{"compound": "cesium manganese bismuth chloride CsMnBiCl6", "space_group": "P312", "method": "DFT (PBEsol)", "total magnetic moment per atom [μ_B/atom]": 0.56}
{"compound": "MnNiSe3S", "space_group": "Cm", "method": "rev-vdW-DF2", "total magnetic moment per atom [μ_B/atom]": 0.41}
{"compound": "palladium nickel telluride PdNiTe", "space_group": "Pnma", "system": "(0 1 0) face, 3.7 Å slab", "method": "DFT (r2SCAN)", "electron affinity χ [eV]": 4.52}
{"compound": "V3PO7", "space_group": "R3m", "method": "SevenNet-l3i5 (machine-learned potential)", "volume per atom [A^3/atom]": 12.4}